Simulation summary

Formula & Symmetry & System & Method & Remark & Relative total energy (C2/m phase taken as zero) [meV per atom] \\
\hline
LiCuO$_2$ & P3m1 & - & PBEsol & doubtful & 166.3 \\
VO$_2$ & Pnma & - & MACE-MPA-0 (machine-learned potential) & doubtful: it relaxed to a cell whose proportions differ from the given one's by over 8% & 30.67 \\
Bi-V & - & - & PBE & doubtful: it includes the strain energy of another functional's geometry & 97.56 \\
orthorhombic CdSnO$_3$ & - & - & SevenNet-0 (machine-learned potential) & - & -66.42 \\
MgZnO$_2$ & P3m1 & - & PBE & - & -36.99 \\
TiO & P-62m & - & PBE & - & -55.10 \\
InGa & R-3m & - & WC & doubtful: it includes the strain energy of another functional's geometry & -1.14 \\
AlTaO$_4$ & Cmmm & - & PBEsol & - & 47.39 \\
Al$_2$O$_3$ & R3m & - & rigid-ion Morse (force field) & - & 88.30 \\
Li2FeCoO4 & I-4m2 & - & PET-OMat-S (machine-learned potential) & - & 43.95 \\
Si & Ia-3 & - & LDA & - & 56.02 \\
high-temperature clinoenstatite (MgSiO$_3$) & C2/c & - & PBE & doubtful: it includes the strain energy of another functional's geometry & -245.2 \\
InSn & P63/mmc & - & MACE-MPA-0 (machine-learned potential) & doubtful & 79.50 \\
Al2Cu & P4/mmm & - & PBE & doubtful: it includes the strain energy of another functional's geometry & 42.94 \\
BiFeO$_3$ & R3c & - & revPBE & not the ground state; doubtful: it includes the strain energy of another functional's geometry & -5.51 \\
M'-YTaO$_4$ & - & - & MACE-MPA-0+D3(BJ) (machine-learned potential) & - & -102.2 \\
ilmenite-type ZnTiO$_3$ & R$\bar{3}$ & - & MACE-MPA-0 (machine-learned potential) & - & -68.57 \\
NbTi$_3$O$_8$ & P2/m & - & rev-vdW-DF2 & doubtful: it includes the strain energy of another functional's geometry & -4.49 \\
TaAl & Pm$\bar{3}$m & - & PBE & doubtful: it includes the strain energy of another functional's geometry & 203.3 \\
SrTaNO$_2$ & Ama2 & - & AM05 & doubtful: it includes the strain energy of another functional's geometry & -17.94 \\
eta2-AlCu & - & initial symmetry P$\bar{1}$ & EAM (force field) & - & 0.00 \\
Ga$_2$O$_3$ & R3m & - & PBEsol & - & 71.55 \\
InTe & P$\bar{6}$m2 & - & LDA (VWN) & doubtful: it includes the strain energy of another functional's geometry & -6.84 \\
SnSi2 & P6/mmm & - & GFN1-xTB (tight binding) & doubtful: it relaxed to a cell whose proportions differ from the given one's by over 8% & 175.6 \\